isolated slab with 8 metal-atom layers built from bulk ferroelectric Pca21 HfO2 in the (101) orientation, P along c, adsorption of 1 NH2⁻ on the P+ surface and 1 H⁺ on the P− surface per 36 Å² by r²SCAN+rVV10 (remark: not checked against measurements) => surface energy per unit area (mean of both faces, relative to the crystal and free NH3 at 0 K) 1.70 J/m2, formation energy relative to monoclinic P21/c bulk and gas-phase NH3 at 0 K 528.3 meV per cation, total energy of the corresponding bulk phase relative to the bulk m-phase (P21/c) 44.8 meV per cation, reaction energy relative to the bare film per pair of charges added to the surfaces, with uptake of NH3 (negative if favorable) -3.030 eV
a free-standing (110) film of 8 cation layers cut from polar orthorhombic (Pca21) Hf0.5Zr0.5O2, polar axis c, Hf and Zr in alternate planes, with 1 × (3 O replaced by 2 N) on each face per 37 Å² cell by PBEsol on r²SCAN+rVV10 geometries (remark: not checked against measurements) => surface energy per unit area (mean of both faces, relative to the crystal and free NH3 and H2O at 0 K) 3.37 J/m2, formation energy relative to bulk monoclinic P21/c and gas-phase NH3 and H2O at 0 K 1022.4 meV per cation, total energy of the corresponding bulk phase relative to the bulk m-phase (P21/c) 55.8 meV per cation, net energy cost per swap of 3 O in the bare film for 2 N, supplied by NH3 with loss of H2O (negative if downhill) 4.077 eV, magnitude of the vacuum-level offset between the two faces 0.30 eV
(11-20) slab in vacuum with 10 cation layers cleaved from bulk wurtzite AlN (space group P6_3mc), surface loading of 3 HF for every 27 Å² of each face by PBEsol on r²SCAN+rVV10 geometries (remark: not checked against measurements) => surface energy per unit area (mean of both faces, relative to the crystal and free HF at 0 K) -1.71 J/m2, E − E(bulk P63mc wurtzite + free HF) at 0 K -284.7 meV per cation, mean HF uptake energy per molecule, relative to the adsorbate-free film (negative if downhill) -2.307 eV
isolated slab with 6 metal-atom layers built from bulk ferroelectric Pca21 ZrO2 in the (010) orientation, polar c axis, coverage of 1 H2O per 27 Å² on each face by one-shot HSE06 on r²SCAN+rVV10 orbitals and geometries (remark: the same calculation in r2SCAN+rVV10 missed its lab check) => surface energy per unit area (mean of both faces, relative to the crystal and free H2O at 0 K) 0.75 J/m2, mean H2O uptake energy per molecule, relative to the adsorbate-free film (negative if downhill) -1.663 eV